| Crystal | Symmetry | Case | Functional | Remark | Result |
|---|---|---|---|---|---|
| Ti6SnGePt | P-6 | - | LAK | - | density of states N(E) averaged over approximately EF ± 0.4 eV 0.880 states/eV per atom |
| titanium gallium silicide Ti2GaSi3 | Amm2 | (010)-oriented surface, 7.1 Å slab | rMS-RPBEl | - | E_vac − EF 3.84 eV |
| In2Sb2Se3Te3 | P1 | - | rVV10 | - | density of states N(E) averaged over approximately EF ± 0.2 eV 0.280 states/eV per atom |
| strontium scandium oxide SrSc2O4 | Fd-3m | neutral V_Sc, periodic cell with 56 atoms | r2SCANh | doubtful | net spin magnetic moment per cell 3 μ_B |
| Hf2S3Te | C2/m | two-dimensional (2D) nanosheet, 4-layer slab | r2SCAN-L | - | EA 4.89 eV |
| lithium barium phosphide LiBaP | P-6m2 | (11-20)-oriented surface, 17.5 Å slab | LDA | - | VBM depth below vacuum 2.97 eV |
| MgHf4Zn5 intermetallic | P4/mmm | (110)-oriented surface, 6.9 Å slab | optPBE-vdW | - | E_vac − EF 4.23 eV |
| Sr2Cu intermetallic | I4/mcm | - | r2SCAN+D4+SOC | - | theoretical electronic band gap 0.00 eV |